Calculated properties

AlGaSe4Sr(101) in P4/nbm, tetragonal, 9.6 Å film by HSE12 → calculated band-gap energy 3.23 eV
MgHgSe$_{2}$ in Cm, (010) surface plane, slab thickness = 10.7 Å by HSE → calculated band-gap energy 2.17 eV